| compound | space group | case | functional | remark | result | lab value |
|---|---|---|---|---|---|---|
| wurtzite boron nitride | - | - | DFT (PBE) | - | bulk modulus 372 GPa | bulk modulus 400 GPa (wurtzite, 300 K) |
| Ge3Si5 | Cm, No. 8 | uniaxially strained by +1.5% along [100] | DFT-LDA | - | min. optical phonon freq. at Γ (imag. as negative) 76.67 cm-1 | - |
| MnFePtNi | Pmm2, No. 25 | - | DFT-LDA | doubtful: it includes the strain energy of another functional's geometry | formation energy per atom 0.04 eV/atom | - |
| TiMoN2 | P3m1, No. 156 | - | DFT-LDA | - | density of electronic states g(E) within roughly 0.4 eV on either side of the Fermi level 0.403 states/eV per atom | - |
| InGa3Al2Sb6 | Cm, No. 8 | - | HSE06@PBE | - | calculated bandgap 0.82 eV | - |
| LiMgPt4 | P-6, No. 174 | - | MACE-MPA-0 (machine-learned potential) | - | C44 31.97 GPa; polycrystalline Poisson's ratio ν (Hill average) 0.352; polycrystalline P-wave velocity 3.874 km s⁻¹; polycrystalline shear wave velocity 1.852 km s⁻¹; θ_D^el 250.4 K | - |
| RbKSn2O3 | R-3m, No. 166 | under biaxial strain of +1% in the (0001) plane | DFT (PBEsol) | - | min. optical phonon freq. at Γ (imag. as negative) -34.27 cm-1 | - |
| Mg3Ag2Se4 | P-43m, No. 215 | - | PBE+D3(BJ) | without LO-TO splitting | highest-frequency Γ mode without LO–TO splitting 298 cm-1 | - |
| Cu2MnGaTe4 | I-4, No. 82 | - | DFT (PBEsol) | - | calculated bandgap 0.00 eV | - |
| In6Se7 | P21/m, No. 11 | - | DFT-LDA | doubtful: it includes the strain energy of another functional's geometry | formation energy per atom -0.47 eV/atom | - |
| Al2SbPO8 | P222 | - | SevenNet-l3i5+D3(BJ) (machine-learned potential) | - | min. optical phonon freq. at Γ (imag. as negative) -48.77 cm-1 | - |
| TaCuAl | Amm2, No. 38 | - | BLYP | - | density of electronic states g(E) within roughly 0.4 eV on either side of the Fermi level 0.572 states/eV per atom | - |
| MgI2 (magnesium diiodide) | R-3m, No. 166 | - | DFT-LDA | - | calculated bandgap 3.08 eV | - |
| BaPbZr2O6 | P4/mmm, No. 123 | - | DFT (PBEsol) | - | cell length a 4.168 angstrom; c lattice constant 8.330 angstrom; density 7.149 g/cm^3; average nearest-neighbor distance 2.251 angstrom; shortest bond length from O to its first coordination sphere 2.061 angstrom; longest O–X distance (X = first-shell neighbor) 2.104 angstrom | - |
| Na4LiF5 | I4/mmm, No. 139 | - | DFT (PBEsol) | - | formation energy per atom -2.86 eV/atom | - |
| NbSnO4 | R-3m, No. 166 | - | DFT (PBEsol) | - | density of electronic states g(E) within roughly 0.2 eV on either side of the Fermi level 0.307 states/eV per atom | - |
| In2GaAlO6 | R3 | - | DFT (PBEsol) | - | m_h* (harmonic average over directions) 1.874 m_e | - |
| TaAs2 (tantalum diarsenide) | C2/m, No. 12 | under biaxial strain of +0.8% in the (010) plane | PET-OMAD-S+D3(BJ) (machine-learned potential) | - | volume 17.2 A^3/atom | - |
| Li2Y | Fd-3m, No. 227 | - | DFT (PBEsol) | - | density 2.476 g/cm^3; average nearest-neighbor distance 3.066 angstrom; cell length a 8.201 angstrom; avg. NN distance at the Y site (16 neighbors) 3.438 angstrom | - |
| FePt2Ni4 | R-3m, No. 166 | under biaxial strain of -2.4% in the (0001) plane | RPBE | - | net magnetic moment μ 0.84 μB per atom | - |
| 3C-carborundum | - | - | SCAN | doubtful: it includes the strain energy of another functional's geometry | formation energy per atom -0.34 eV/atom | formation enthalpy -65.3 kJ/mol (β, cubic, 298 K) |
| Zr2CB | P4/mmm | on the lattice of Zr2CN | r2SCAN meta-GGA | - | θ_D^el 677.3 K | - |
| PbCd2ZnSe4 | P3m1, No. 156 | pressure: 4.5 GPa | DFT (PBE) | - | relative volume variation -8.949 % | - |
| Cr2Nb2C3Sn | P63/mmc, No. 194 | - | DFT (PBE) | - | max. atomic spin moment m_s 1.770 Bohr magnetons | - |
| Sn4S7Se | R3m, No. 160 | - | DFT-LDA | - | effective mass of electrons 0.36 m_e | - |
| ScTaO4 (scandium orthotantalate) | P-4m2, No. 115 | - | DFT (PBEsol) | - | volume 10.4 A^3/atom | - |
| GaAl2Sb3 | P3m1 | +1.2% uniaxial strain along [0001] | PET-OMAD-S (machine-learned potential) | - | volume 29.1 A^3/atom | - |
| Mg2STe | P3m1, No. 156 | under biaxial strain of -1.2% in the (11-20) plane | GW (G0W0 from PBE) | - | calculated minimum direct band gap 2.689 eV | - |
| CsRbZrCl6 | F-43m | - | rSCAN | doubtful | m_h* (harmonic average over directions) 1.732 m_e | - |
| SnHgSeTe | Pm, No. 6 | - | DFT-LDA | without LO-TO splitting | highest-frequency Γ mode without LO–TO splitting 123 cm-1 | - |
| MoReS4 | P-6m2, No. 187 | pressure: 1.5 GPa | rev-vdW-DF2 | - | volume 17.1 A^3/atom | - |
| VCrSe2 | C2/m, No. 12 | uniaxially strained by +1.2% along [010] | DFT (PBE) | - | longest Cr–X distance (X = first-shell neighbor) 2.989 angstrom; ⟨ε_⊥⟩ -0.359 % | - |